| formula | space group | case | functional | remark | result |
|---|---|---|---|---|---|
| Al$_{2}$SiS | No. 122 | (1 1 0)-oriented surface, 3.9 Å thick | DFT-PBEsol | - | surface energy γ 0.6 J m⁻² |
| GdScSi | No. 139 | (1 0 0)-oriented surface, 8.3 Å thick | DFT-HSE06 | - | WF 3.4 eV |
| Cs$_{3}$NaTe$_{4}$ | No. 71 | (0 1 0)-oriented surface, 6.5 Å thick | r2SCAN+D3(BJ) | - | calculated energy gap 1.4 eV |
| Cs$_{2}$OsZnC$_{6}$N$_{6}$ | No. 225 | - | optB88-vdW | - | calculated max. energy gap near E$_{F}$ 4.394 eV; calculated E$_{LUMO}$ − E$_{HOMO}$ 4.394 eV |
| Ti5V3Cr16 | P-43m | - | DFT-r2SCAN | - | D(E) averaged from about 0.4 eV below to about 0.4 eV above E$_{F}$ 0.666 states/eV per atom; energy relative to the composition-weighted average of TiCr$_{2}$ and VCr$_{2}$ in their Fd-3m forms -13.26 meV per atom |
| FrNa$_{2}$LiCu$_{2}$P$_{2}$ | No. 12 | - | PET-MAD-S 1.6 (machine-learned potential) | - | G$_{VRH}$ 15.54 GPa; Young's modulus (Voigt–Reuss–Hill average) 38.86 GPa; max. Γ phonon freq. (computed cell) 504.7 1/cm; Poisson's ratio from the Hill-averaged bulk and shear moduli 0.250; longitudinal wave velocity of the polycrystalline aggregate 3.467 km/s; polycrystalline transverse sound velocity 2.002 km/s |
| KCNS | - | (010) film, about 13 Å thick, with O for the outermost S | DFT-PBEsol | - | average distance from each atom to its closest neighbor 1.696 angstrom; out-of-plane distance between the outermost atoms 11.66 angstrom; nearest-neighbor distance between a substituted site and the rest of the film 1.219 angstrom |
| Ti$_{6}$O | No. 65 | (0 1 0)-oriented surface, 8.1 Å thick | WC | - | D(E) averaged from about 0.2 eV below to about 0.2 eV above E$_{F}$ 1.417 states/eV per atom |
| CsCrP$_{2}$S$_{7}$ | No. 5 | - | TASK | - | maximum local spin moment 3.280 μB |
| NiAs-type IrSn | - | (1 1 0)-oriented surface, 10.4 Å thick | DFT-r2SCAN | - | surface energy γ 1.3 J m⁻² |
| stephanite (Ag$_{5}$SbS$_{4}$) | - | Pb$_\text{Sb}$, substitution level 1/4 | DFT-HSE06 | doubtful: a missing or small moment may come from starting with too little spin, or none | calculated E$_{LUMO}$ − E$_{HOMO}$ 0.000 eV |
| Rb$_{2}$VCl$_{3}$F | No. 71 | - | DFT-PBEsol | not the ground state | formation enthalpy -1.9 eV/atom |